Simulation summary

In<sub>3</sub>N<sub>2</sub>As (space group I-4m2, no. 119); r2SCAN; V/N: 19.2 Å^3/atom
Sr<sub>2</sub>Mg<sub>2</sub>HfScAu<sub>4</sub> (space group C222, no. 21); HISS+SOC; V/N: 24.4 Å^3/atom
B<sub>2</sub>AsN (space group P-4m2, no. 115), 8 GPa; B3PW91; V/N: 9.2 Å^3/atom
CuAl<sub>5</sub> (space group C2/m, no. 12); PBEsol; V/N: 15.2 Å^3/atom